Simulation summary

formula, space group, method, compression modulus [GPa]
Hf₃ZrTi₂N₆, "P6̄m2, hexagonal", GGA-PBEsol, 275
Pd₃Al, "I4/mmm, tetragonal", GGA-PBEsol, 190
HfSnGe₂O₈, "C2/m, monoclinic", PET-OMAD-S (machine-learned potential), 214
L21 ZrPd₂In, -, GGA-PBEsol, 157
CdZn₆S₇, "R3m, rhombohedral", PET-OMAD-S (machine-learned potential), 73
BaSr₃AsSbBr₂, "Pm, monoclinic", PET-MAD-S 1.6 (machine-learned potential), 26
RuIr₂Cu, "P4/mmm, tetragonal", GGA-PBEsol, 304
CaPtNiSi₂, "I4̄m2, tetragonal", GGA-PBEsol, 123